α-As<sub>2</sub>Te<sub>3</sub> (No. 12) by SevenNet-l3i5+D3(BJ) (machine-learned potential) => lowest optical phonon at the zone centre (negative if imaginary) 35.24 cm⁻¹
orthorhombic ScAgGa (No. 63) by optPBE-vdW => density of states within about 0.4 eV of the Fermi level 0.720 states/eV per atom
hexagonal Cu<sub>3</sub>Rh (No. 194) by DFT-PBEsol => resistivity from phonons at 300 K (in the basal plane) 13.60 μΩ cm, resistivity from phonons at 300 K (along c) 29.63 μΩ cm, electron-phonon coupling constant λ 0.224, electrons' mean free path at 300 K 8.608 nm
BaScTe3 (C2/m) by optB88-vdW (remark: doubtful: it relaxed to a cell whose proportions differ from the given one's by over 8%) => mean electron mass 0.48 electron masses
rhombohedral CdZn<sub>3</sub>S<sub>2</sub>Te<sub>2</sub> (No. 160) by vdW-DF3-opt1 => energy of formation -0.52 eV per atom
orthorhombic MoSSe (No. 62) by GFN1-xTB (tight binding) (remark: doubtful: it relaxed to a cell whose proportions differ from the given one's by over 8%) => volume 18.3 Å³ per atom
tetragonal Ga<sub>2</sub>BAs<sub>3</sub> (No. 119), (001) biaxial strain, ε = +3% by DFT-PBEsol => energy relative to the unstrained cell 14.72 meV/atom, mean in-plane stress, positive in tension 4.050 GPa
tetragonal Mg<sub>4</sub>RhAu (No. 123) by DFT-PBEsol => energy of formation -0.40 eV per atom
tetragonal ZrWCoSi<sub>2</sub> (No. 119), (110) biaxial strain, ε = -1.5% by SevenNet-l3i5 (machine-learned potential) => lowest optical phonon at the zone centre (negative if imaginary) 92.74 cm⁻¹
kesterite Cu<sub>2</sub>CdGeS<sub>4</sub> by PBEsol+D3 => mean electron mass 0.09 electron masses
tetragonal Mg<sub>5</sub>PdAl (No. 123) by PET-MAD-S 1.6 (machine-learned potential) => energy of formation -0.21 eV per atom
monoclinic Sr<sub>2</sub>InSbO<sub>6</sub> (No. 12) by DFT-PBEsol => shear modulus (Hill average) 58.95 GPa, Young's modulus (Hill average) 155.9 GPa, Poisson's ratio (Hill average) 0.323, longitudinal speed of sound in a polycrystal 5.982 km/s, transverse speed of sound in a polycrystal 3.061 km/s